Computed values

HSE06 on r2SCAN geometries gives a Ga atom (with a share of the trapped electrons; neighbours O at 1.89 and 2.03 Å; H at 1.70 Å; nearest metal In at 2.64 Å; 1.53 Å from the defect) at an O vacancy holding one H (charge -1; as H on metal; the missing O was bonded to 3 In and 1 Ga; nearest metals Ga at 1.5 Å, In at 2.4 Å, In at 2.4 Å, In at 2.5 Å and Ga at 3.6 Å) in amorphous oxide of In and Ga in the atomic ratio 1:1 (remark: such values missed their lab check; a learned potential made the glass; it may ionize in a larger cell; metals trap two of the electrons, and in HSE06 such forms are almost never as stable as charge +1; the sign means little, as η is near 1) a C_Q (e²qQ/h) of ⁷¹Ga of -17.0 MHz and an asymmetry ηQ of the quadrupole coupling tensor of 0.91.

r2SCAN ΔSCF on r2SCAN+rVV10 geometries gives a C atom (bonded to 2 H, N and C; C-N 1.49 Å, C-C 1.52 Å; one of 2 alike) of intact adsorbed SiH2(NEt2)2 on clean NiSi(010) (Pnma setting, b the shortest axis) (adsorption density 0.44 nm⁻²) (remark: its lab check passed, but had no case like this; the thin slab distorts; the surface is metastable, as it has a lower form) a BE(C 1s) relative to the Fermi edge with single-line experimental calibration of 285.85 eV.

r2SCAN+rVV10//rev-vdW-DF2 gives Cl adatom on (CH3)3CN-precovered (2.4 per nm²), Si-terminated tetragonal MoSi2(112) (1.65 nm² of surface per periodic cell) (remark: the same calculation in rev-vdW-DF2 missed its lab check on clean surfaces) a chemisorption or physisorption energy (negative if bound) of -3.84 eV.

DD-PBE0 predicts that O vacancy in low-density a-InGaZnO4 (density 5.24 g/cm³) (EF − E_CBM = 0, Δμ = 0 with respect to ½O2) (remark: a learned potential made the glass; not checked against measurements) has a standard deviation among samples of the formation energy at the energetically most favorable site, charge +2 of 0.29 eV.